First-principles data

We ran HSE06-D3(BJ)//r2SCAN+rVV10 on the reaction Mo(NMe2)2(NMe2·H)* + H2 → MoH(NMe2)(NMe2·H)* + HNMe2 on amorphous Ta2O5 with 4.7 OH per nm², carrying the product of O-H* + Mo(NMe2)4 → O-Mo(NMe2)3* + HNMe2 (with further changes of bonds) (lateral cell area: 1.27 nm²) (remark: not checked against measurements; one patch of a glass that a learned potential made; the precursor's own reaction is doubtful; the slab has a lower form) and found that its activation barrier (from the adsorbed state) is 1.13 eV, its transition-state energy (relative to the separated reactants) is 0.96 eV, its reaction energy (from the separated reactants to the adsorbed products) is -0.16 eV, its reaction energy (from the separated reactants to the separated products) is 0.61 eV and its desorption energy of the gaseous product is 0.77 eV.